Calculated properties

- PbSi2Ge3 (Imm2): HSE06 (remark: doubtful) computed minimum direct band gap 0.465 eV
- CdY4Se7 (Cm), on the lattice of MgY4Se7: HSE06 computed minimum direct band gap 1.928 eV